DFT (r2SCAN) run on NbP₃O₉ (Cc) finished: electron effective mass for density of states calculations = 9.3 m_e, effective DOS Nc (T = 300 K) = 7.1e+20 cm⁻³, spacing of the two lowest conduction bands in the spin channel of the CBM = 0.00 eV, separation between the spin-up and spin-down conduction band minima = 0.92 eV, mh = 9.5 m_e, hole density-of-states effective mass = 4.5 m_e